First-principles data

With ωB97M-V/SMD//B3LYP-D4, we obtain for aqueous Si(GeH3)3-H (before any attack on the bond shown by the dash) a Si-H Wiberg bond order (bond to the leaving group) of 0.96, an intrinsic atomic orbital charge on the central Si of 0.14 e, an intrinsic atomic orbital charge on the leaving H of -0.10 e, a HOMO energy of -9.488 eV and a LUMO energy (may be a diffuse state) of 1.269 eV.

Calculations on the first intermediate in the aqueous cleavage of the Si-H bond of Si(GeH3)2(OH)-H (a cluster model of SiGe) by OH⁻ (3 further explicit waters, etchant at 1 mol/L, associative path; at this point: adduct) with ωB97M-V/SMD//B3LYP-D4 yield a Si-H Wiberg bond order (bond to the leaving group) of 0.85, an intrinsic atomic orbital charge on the central Si of 1.01 e and an intrinsic atomic orbital charge on the leaving H of -0.20 e.

Calculations on the second transition state in the aqueous cleavage of the Si-H bond of SiH(SiH3)2-H (a cluster model of silicon) by HF with acetic acid (3 further explicit waters, etchant at 1 mol/L, its parts already together, associative path; at this point: Si-H breaks and 2 H transfers) with ωB97M-V/SMD//B3LYP-D4 yield a Si-H Wiberg bond order (bond to the leaving group) of 0.42, an intrinsic atomic orbital charge on the central Si of 0.55 e and an intrinsic atomic orbital charge on the leaving H of -0.29 e.

Calculations on the intermediate in the aqueous oxidation of the Si-H bond of Si(OH)-H on an edge of a ten-atom cage cut from silicon and capped with H, as on a (100) face (a cluster model of silicon) by H2O2 (3 further explicit waters, etchant at 1 mol/L, multistep oxidation; at this point: adduct) with ωB97M-V/SMD//B3LYP-D4 yield a Si-H Wiberg bond order (bond to the leaving group) of 0.78, an intrinsic atomic orbital charge on the central Si of 0.80 e and an intrinsic atomic orbital charge on the leaving H of -0.26 e.

With ωB97M-V/SMD//B3LYP-D4, we obtain for the intermediate in the aqueous oxidation of the Si-H bond of Si(BH3⁻)(SiH3)(OH)-H (a cluster model of silicon with boron) by HO2⁻ (3 further explicit waters, etchant at 1 mol/L, multistep oxidation; at this point: adduct) (remark: continuum solvation is poor at so high a charge) a Si-H Wiberg bond order (bond to the leaving group) of 0.88, an intrinsic atomic orbital charge on the central Si of 0.80 e and an intrinsic atomic orbital charge on the leaving H of -0.20 e.

With ωB97M-V/SMD//B3LYP-D4, we obtain for the second intermediate in the aqueous cleavage of the Si-H bond of Si(GeH3)F2-H (a cluster model of SiGe) by HF2⁻ (3 further explicit waters, etchant at 1 mol/L, associative path; at this point: adduct) a Si-H Wiberg bond order (bond to the leaving group) of 0.78, an intrinsic atomic orbital charge on the central Si of 1.48 e and an intrinsic atomic orbital charge on the leaving H of -0.30 e.

With ωB97M-V/SMD//B3LYP-D4, we obtain for the third transition state in the aqueous cleavage of the Si-H bond of Si(OH)F2-H by HF2⁻ (3 further explicit waters, etchant at 1 mol/L, associative path; at this point: Si-H breaks and H transfer) a Si-H Wiberg bond order (bond to the leaving group) of 0.37, an intrinsic atomic orbital charge on the central Si of 1.90 e and an intrinsic atomic orbital charge on the leaving H of -0.27 e.

Calculations on the second transition state in the aqueous oxidation of the Si-H bond of Si(OSiH3)3-H (a cluster model of silicon's native oxide) by H2O2 with HF (3 further explicit waters, etchant at 1 mol/L, its parts already together, multistep oxidation; at this point: H-O forms, Si-H breaks, O-O breaks and H transfer) with ωB97M-V/SMD//B3LYP-D4 yield a Si-H Wiberg bond order (bond to the leaving group) of 0.52, an intrinsic atomic orbital charge on the central Si of 1.70 e and an intrinsic atomic orbital charge on the leaving H of -0.17 e.

Calculations on the first intermediate in the aqueous cleavage of the Si-H bond of SiF3-H by HF2⁻ (3 further explicit waters, etchant at 1 mol/L, associative path; at this point: adduct) with ωB97M-V/SMD//B3LYP-D4 yield a Si-H Wiberg bond order (bond to the leaving group) of 0.83, an intrinsic atomic orbital charge on the central Si of 1.81 e and an intrinsic atomic orbital charge on the leaving H of -0.24 e.

With ωB97M-V/SMD//B3LYP-D4, we obtain for the second transition state in the aqueous oxidation of the Si-H bond of Si(OSiH3)2(SiH3)-H (a cluster model of silicon's native oxide) by peracetic acid (3 further explicit waters, etchant at 1 mol/L, multistep oxidation; at this point: H-O forms, Si-H breaks, O-O breaks and H transfer) a Si-H Wiberg bond order (bond to the leaving group) of 0.61, an intrinsic atomic orbital charge on the central Si of 1.26 e and an intrinsic atomic orbital charge on the leaving H of -0.20 e.

Calculations on the first transition state in the aqueous cleavage of the Si-H bond of Si(OH)3-H by water (3 further explicit waters, in pure water, associative path; at this point: Si-O forms and 2 H transfers) with ωB97M-V/SMD//B3LYP-D4 yield a Si-H Wiberg bond order (bond to the leaving group) of 0.81, an intrinsic atomic orbital charge on the central Si of 1.62 e, an intrinsic atomic orbital charge on the leaving H of -0.26 e and a Si-O Wiberg bond order (forming bond) of 0.50.

With ωB97M-V/SMD//B3LYP-D4, we obtain for the transition state in the aqueous oxidation of the Si-H bond of Si(BH3⁻)(SiH3)(OH)-H (a cluster model of silicon with boron) by H2O2 (3 further explicit waters, etchant at 1 mol/L, one-step oxidation; at this point: Si-O forms, H-O forms, Si-H breaks, O-O breaks and 4 H transfers) (remark: probably too high, as this functional overestimates saddles with a long O-O bond) a Si-H Wiberg bond order (bond to the leaving group) of 0.61, an intrinsic atomic orbital charge on the central Si of 0.87 e, an intrinsic atomic orbital charge on the leaving H of -0.09 e and a Si-O Wiberg bond order (forming bond) of 0.08.

Calculations on the second transition state in the aqueous cleavage of the Si-H bond of Si(GeH3)3-H (a cluster model of SiGe) by HF2⁻ (3 further explicit waters, etchant at 1 mol/L, associative path; at this point: Si-H breaks and H transfer) with ωB97M-V/SMD//B3LYP-D4 yield a Si-H Wiberg bond order (bond to the leaving group) of 0.33, an intrinsic atomic orbital charge on the central Si of 0.52 e and an intrinsic atomic orbital charge on the leaving H of -0.28 e.

Calculations on the first intermediate in the aqueous oxidation of the Si-H bond of Si(SiH3)(NH2)(OH)-H (a cluster model of silicon with nitrogen) by H2O2 (3 further explicit waters, etchant at 1 mol/L, multistep oxidation; at this point: adduct) with ωB97M-V/SMD//B3LYP-D4 yield a Si-H Wiberg bond order (bond to the leaving group) of 0.85, an intrinsic atomic orbital charge on the central Si of 1.16 e and an intrinsic atomic orbital charge on the leaving H of -0.20 e.

With ωB97M-V/SMD//B3LYP-D4, we obtain for the intermediate in the aqueous cleavage of the Si-H bond of Si(OH)3-H by HF (3 further explicit waters, etchant at 1 mol/L, associative path; at this point: adduct) a Si-H Wiberg bond order (bond to the leaving group) of 0.82, an intrinsic atomic orbital charge on the central Si of 1.67 e, an intrinsic atomic orbital charge on the leaving H of -0.25 e and a Si-F Wiberg bond order (new bond) of 0.47.

With ωB97M-V/SMD//B3LYP-D4, we obtain for the intermediate in the aqueous cleavage of the Si-H bond of Si(SiH3)F2-H (a cluster model of silicon) by HF (3 further explicit waters, etchant at 1 mol/L, associative path; at this point: adduct) a Si-H Wiberg bond order (bond to the leaving group) of 0.87, an intrinsic atomic orbital charge on the central Si of 1.35 e and an intrinsic atomic orbital charge on the leaving H of -0.21 e.